PdPt4 (C2/m) was studied in WC, where its density of states N(E) averaged over approximately EF ± 0.2 eV equals 1.877 states/eV per atom.
Within DFT (r2SCAN), NiMgGe2 (Cmcm, orthorhombic) is found to have a density of states N(E) averaged over approximately EF ± 0.2 eV of 0.304 states/eV per atom.
Within BLYP, NiAs-type SnPt ((11-20)-plane biaxial strain: +2.25%, cell clamped out of plane) is found to have a density of states N(E) averaged over approximately EF ± 0.2 eV of 0.431 states/eV per atom and a mean carrier speed at the Fermi energy of 8.499 10⁵ m/s.
Within r2SCAN+rVV10, Pt4HfScSi2 (Amm2, orthorhombic) is found to have a density of states N(E) averaged over approximately EF ± 0.2 eV of 0.288 states/eV per atom.
HfSnSe2Te2 (Cm) (on the lattice of HfTiSe2Te2) was studied in HSE06+D3(BJ), where its density of states N(E) averaged over approximately EF ± 0.2 eV equals 0.195 states/eV per atom.
Within DFT (LDA), Ta5C4N (R-3m) is found to have a density of states N(E) averaged over approximately EF ± 0.2 eV of 0.311 states/eV per atom.
NbTe3 (Cmcm, orthorhombic) was studied in DFT (r2SCAN), where its density of states N(E) averaged over approximately EF ± 0.2 eV equals 0.415 states/eV per atom.
Within DFT (PBEsol), Nb7Ge (I4/mmm, tetragonal) is found to have a density of states N(E) averaged over approximately EF ± 0.2 eV of 1.099 states/eV per atom.
A15 Nb3Sn (Pm-3n) (-1% biaxial strain in the (110) plane) was studied in HSE12s (remark: doubtful: the cells may differ in a second way, such as a distortion that only some of them made, so their differences needn't come from the stated change), where its density of states N(E) averaged over approximately EF ± 0.2 eV equals 0.991 states/eV per atom.
SnCo (C2/m, monoclinic) was studied in OFR2, where its density of states N(E) averaged over approximately EF ± 0.2 eV equals 0.748 states/eV per atom.
Bi2ZnHf6 (P-62m, hexagonal) was studied in DFT (PBEsol), where its density of states N(E) averaged over approximately EF ± 0.2 eV equals 0.424 states/eV per atom.
CuHfGeSi (P4/nmm, tetragonal) was studied in DFT (LDA), where its density of states N(E) averaged over approximately EF ± 0.2 eV equals 0.395 states/eV per atom.
In2Au3PdCa2 (P3m1, trigonal) was studied in DFT (PBEsol), where its density of states N(E) averaged over approximately EF ± 0.2 eV equals 0.474 states/eV per atom, its VRH shear modulus G equals 29.32 GPa, its Hill-averaged Young's modulus equals 78.68 GPa, its c11 equals 133.2 GPa, its c12 equals 80.56 GPa and its c13 equals 52.20 GPa.
LaCu2NaAs2 (P-3m1, trigonal) (lattice fixed to that of NaCu2LaP2) was studied in TM, where its density of states N(E) averaged over approximately EF ± 0.2 eV equals 0.160 states/eV per atom.
Ru5ZrSi4 (P4/mmm, tetragonal) (+3.38% shear deformation between [001] and [100]) was studied in DFT (LDA), where its density of states N(E) averaged over approximately EF ± 0.2 eV equals 0.445 states/eV per atom.
Within DFT (r2SCAN), PoSe3 (Im-3m, cubic) (biaxially strained by +2.25% in the (001) plane) (remark: doubtful: the k-mesh, or the interpolation on it, may be too coarse) is found to have a density of states N(E) averaged over approximately EF ± 0.2 eV of 0.600 states/eV per atom and a mean carrier speed at the Fermi energy of 12.08 10⁵ m/s.